Calculated properties

* bare Pt(111), ordered monolayer of the carboxylic acid C11H5F17O2 (R-COOH → RCOO* + ½ H2, R = 1H,1H,2H,2H-perfluorodecyl): rev-vdW-DF2 (remark: not checked against measurements; a small difference, which magnifies errors) reaction energy per additional molecule as coverage goes from 2.50 to 3.00 nm⁻² (negative if favourable) -1.2 eV, reaction energy per additional molecule as coverage goes from 3.00 to 3.75 nm⁻² (negative if favourable) -0.5 eV